First-principles data

- FeCo5 (Cmmm, no. 65): r²SCAN absorption of a small sphere in water (400 to 700 nm) 14 μm²/μm³, absorption of a small sphere in water (700 to 1350 nm) 4.4 μm²/μm³
- MoFe4Rh (F-43m): r²SCAN absorption of a small sphere in water (400 to 700 nm) 9.6 μm²/μm³, absorption of a small sphere in water (700 to 1350 nm) 3.2 μm²/μm³